Computed values

[DFT-r2SCAN] SmCu4Be (P-6m2), interstitial H (remark: 4f moments left out): total magnetic moment of the cell with one extra H atom relative to the pristine cell = 0.00 μ_B